First-principles data

Al3LaGe2 (space group No. 194) by DFT (PBEsol) → average DOS within approximately ±0.4 eV of the Fermi level 0.434 states/eV per atom
Ga4CoSc5 (110) (space group No. 123), 6.8 Å thick layer by r2SCAN meta-GGA (remark: doubtful) → net spin moment 0.03 μB/atom
Al7Ag (space group No. 225), Zn_{Al} (next to 2 Ag and 10 Al), 1 out of 28 by DFT (PBEsol) → average DOS within approximately ±0.4 eV of the Fermi level 0.381 states/eV per atom
Fe2BaF8 (space group No. 5) by HSE06 hybrid DFT → a 13.94 Å, cell parameter along the b axis 4.712 Å, lattice constant c 4.773 Å